Simulation summary

Crystal & Space group & Method & Result \\
\hline
BeICl & C2/m & r2SCAN+rVV10 & volume per atom 28.7 Å³/atom \\
KLiSe$_2$ & #122 & r2SCAN+rVV10 & Im ε$_{inter}$ at ħω = 0.5 eV 0.36; Im ε$_{inter}$ at ħω = 0.75 eV 0.10; Im ε$_{inter}$ at ħω = 1 eV 0.08; Im ε$_{inter}$ at ħω = 1.25 eV 0.24; Im ε$_{inter}$ at ħω = 1.5 eV 0.24; Im ε$_{inter}$ at ħω = 2 eV 0.19 \\